Computed values

The (100) surface of tetragonal YNbSi (I4/mmm) (d_slab = 7.9 Å) was studied in PBEsol, where its specific surface energy equals 1.9 J/m2. The (10-10) surface of rhombohedral ScO (R-3m) (d_slab = 9.5 Å) was studied in LDA (remark: doubtful: it includes the strain energy of another functional's geometry), where its specific surface energy equals 1.6 J/m2.